Within HSE, orthorhombic TlSbF$_8$ (space group Amm2) is found to have a threshold energy for strong absorption (10 per micrometer) of 5.500 eV, a reflectivity at 589 nm of 4.374 %, a refractive index n (λ = 589 nm) of 1.529, a 589 nm extinction coefficient of 0.000, a refractive index n (λ = 193 nm) of 1.658 and a 193 nm extinction coefficient of 0.382. Within HSE, chalcopyrite CuBSe2 (space group I-42d) (-0.5% biaxial strain in the (100) plane) is found to have a threshold energy for strong absorption (10 per micrometer) of 3.670 eV, a reflectivity at 589 nm of 23.05 %, a refractive index n (λ = 589 nm) of 2.847, a 589 nm extinction coefficient of 0.000, a refractive index n (λ = 193 nm) of 2.147 and a 193 nm extinction coefficient of 1.876. cubic silver phosphate (space group P$\bar{4}$3m) was studied in r²SCAN, where its threshold energy for strong absorption (10 per micrometer) equals 4.004 eV, its reflectivity at 589 nm equals 11.98 %, its refractive index n (λ = 589 nm) equals 2.034, its 589 nm extinction coefficient equals 0.195, its refractive index n (λ = 193 nm) equals 1.883 and its 193 nm extinction coefficient equals 0.681. As measured, Ag3PO4 (cubic H2_1, P-43n) has a refractive index of 1.975 (at 589 nm). orthorhombic InB$_3$N$_2$P$_2$ (space group Pmm2) was studied in mBJ, where its threshold energy for strong absorption (10 per micrometer) equals 1.052 eV, its reflectivity at 589 nm equals 31.72 %, its refractive index n (λ = 589 nm) equals 3.058, its 589 nm extinction coefficient equals 1.203, its refractive index n (λ = 193 nm) equals 2.011 and its 193 nm extinction coefficient equals 0.918. Within B1WC, trigonal In$_2$Al$_4$PSb$_5$ (space group P3m1) is found to have a threshold energy for strong absorption (10 per micrometer) of 2.679 eV, a reflectivity at 589 nm of 32.58 %, a refractive index n (λ = 589 nm) of 3.652, a 589 nm extinction coefficient of 0.169, a refractive index n (λ = 193 nm) of 1.091 and a 193 nm extinction coefficient of 2.546. ThRhAs (space group F-43m) was studied in GGA-PBEsol, where its threshold energy for strong absorption (10 per micrometer) equals 1.276 eV, its reflectivity at 589 nm equals 37.61 %, its refractive index n (λ = 589 nm) equals 2.841, its 589 nm extinction coefficient equals 1.860, its refractive index n (λ = 193 nm) equals 1.751 and its 193 nm extinction coefficient equals 2.814. cubic CsLi$_3$Ta$_4$S$_{12}$ (space group Im$\bar{3}$) was studied in r²SCAN, where its threshold energy for strong absorption (10 per micrometer) equals 0.518 eV, its reflectivity at 589 nm equals 42.95 %, its refractive index n (λ = 589 nm) equals 3.573, its 589 nm extinction coefficient equals 2.034, its refractive index n (λ = 193 nm) equals 1.684 and its 193 nm extinction coefficient equals 0.787. monoclinic Sr$_2$CuSb$_2$O$_8$ (space group C2/m) (using the Sr$_2$CuP$_2$O$_8$ cell parameters) was studied in PBEsol0, where its threshold energy for strong absorption (10 per micrometer) equals 5.874 eV, its reflectivity at 589 nm equals 7.835 %, its refractive index n (λ = 589 nm) equals 1.778, its 589 nm extinction coefficient equals 0.000, its refractive index n (λ = 193 nm) equals 2.209 and its 193 nm extinction coefficient equals 0.293. orthorhombic CuHg$_2$AlTe$_4$ (space group Pmn2$_1$) (under uniaxial strain of -3% in the [100] direction, other dimensions fixed) was studied in GGA-PBEsol, where its threshold energy for strong absorption (10 per micrometer) equals 1.740 eV, its reflectivity at 589 nm equals 40.51 %, its refractive index n (λ = 589 nm) equals 4.074, its 589 nm extinction coefficient equals 1.285, its refractive index n (λ = 193 nm) equals 1.320 and its 193 nm extinction coefficient equals 2.151. tetragonal ZnLuAlSe$_4$ (space group I$\bar{4}$) was studied in HSEsol, where its threshold energy for strong absorption (10 per micrometer) equals 4.038 eV, its reflectivity at 589 nm equals 19.45 %, its refractive index n (λ = 589 nm) equals 2.578, its 589 nm extinction coefficient equals 0.000, its refractive index n (λ = 193 nm) equals 2.330 and its 193 nm extinction coefficient equals 2.095. Within DD-r²SCANH, orthorhombic LuMoN$_3$ (space group Ama2) is found to have a threshold energy for strong absorption (10 per micrometer) of 2.754 eV, a reflectivity at 589 nm of 25.89 %, a refractive index n (λ = 589 nm) of 3.071, a 589 nm extinction coefficient of 0.000, a refractive index n (λ = 193 nm) of 2.558 and a 193 nm extinction coefficient of 1.750. monoclinic Ag$_2$InGaGeO$_6$ (space group C2) was studied in mBEEF, where its threshold energy for strong absorption (10 per micrometer) equals 3.941 eV, its reflectivity at 589 nm equals 12.40 %, its refractive index n (λ = 589 nm) equals 2.087, its 589 nm extinction coefficient equals 0.002, its refractive index n (λ = 193 nm) equals 1.766 and its 193 nm extinction coefficient equals 0.940.